Calculated properties

DD-RSH-CAM run on orthorhombic indium(III) tungstate, +1.5% (001) biaxial strain finished: computed bandgap = 8.55 eV